Computed values

compound  symmetry  case  theory  remark  result
one N2 molecule on free-standing monolayer 1H-WS2 with two S vacancies, one in each face and as close as they can be  -  dissociated and chemisorbed  r2SCAN+rVV10  one such state, which may not be the lowest  distance of its centre of mass from the sheet's mid-plane 0.00 Å; lateral distance of its centre of mass from the defect's centre 0.00 Å; Bader charge of the molecule's atoms together -1.85 e; shortest distance from the molecule's N to the sheet's W 2.04 Å; N-N distance between the molecule's formerly bonded atoms 1.571 Å; largest displacement of an atom of the sheet 0.25 Å
wurtzite GaN with Ca on 16.7% of the cation sites and Zr on 16.7% of the cation sites  -  (0001) film at +2% biaxial strain, one quasi-random Ga32Ca8Zr8N48 cell  DFT (LDA)  the same calculation in r2SCAN+rVV10 missed its lab check  optical permittivity perpendicular to c 6.54; optical permittivity along c 6.61
NiCl2(10-14) with one added NiCl2 unit  -  reaction Ni* + Cl* + H2(g) → NiH* + HCl(g) at the added Ni atom (originally bonded to 4 Cl), 1.44 nm² cell  rev-vdW-DF2//r2SCAN+rVV10  not checked against measurements; another spin state is close in energy  reaction energy of the ligand's uptake 0.34 eV
the aqueous cleavage of the Si-O bond of SiF3-OTi(OH)3 (a cluster model of a silicate of Ti) by HF2⁻  -  3 further explicit waters, etchant at 1 mol/L, associative path  LC-ωPBE-D3(BJ)/SMD//B3LYP-D4  this method missed its lab check; includes the metal's uptake of water; the metal may hold too few waters; forms with a further bridge, which can be much lower, were left out  Gibbs energy of the third intermediate relative to the separated reactants (adduct, 25 °C) -45.9 kJ/mol; Gibbs energy of the fourth transition state relative to the separated reactants (Si-O breaks, 25 °C) 9.0 kJ/mol; Gibbs energy of the product complex relative to the separated reactants (25 °C) -33.0 kJ/mol
rutile SnO2  P42/mnm  Zn on Sn's site next to Zn on Sn's site, charge -3, spin 1/2, about Cs symmetry, nucleus: Sn with 6 O at 2.00 to 2.08 Å, 4.66 Å from the atom with the most spin  DFT-HSE06  the isotropic part lacks core polarization  isotropic ¹¹⁹Sn hyperfine coupling a 27.0 MHz; axial ¹¹⁹Sn hyperfine coupling b (A∥ = a + 2b) 0.55 MHz
h-BN  P63/mmc  O on N's site next to Si on B's site, at the measured lattice, charge 0  DFT-r2SCAN  -  Bader charge of B (mean over 2 atoms 3.6 Å from the defect's centre) 2.22 e
inward Si diffusion at Pt(111)  -  2.1 Si atoms/nm², from its most stable site on the surface to that up to 2.15 Å deep  r2SCAN+rVV10 + harmonic transition-state theory on rescaled rev-vdW-DF2 geometries and vibrations  not checked against measurements; a lower route may have been missed; the saddle leads to a state with a displaced host atom  log10 of the rate constant in s⁻¹ (200 °C) 4.1; log10 of the rate constant in s⁻¹ (300 °C) 5.5; log10 of the rate constant in s⁻¹ (400 °C) 6.6
an extra V atom in amorphous Ti42Si8N50  -  relaxed from the largest voids, mean over sites  PBEsol on r2SCAN geometries  the same calculation in r2SCAN missed its lab check; a learned potential made the glass; single hops understate the barrier to diffusion  barrier of the easiest single hop 1.59 eV; solution energy at the easiest hop's saddle (against bulk V) 0.74 eV